Computed values

Task: estimate the PET-OMat-S (machine-learned potential) result for FeW7Ni2 (Amm2).
Answer: energy of mixing from Fe4Ni and W4Ni in the Fmmm structure 65.19 meV/atom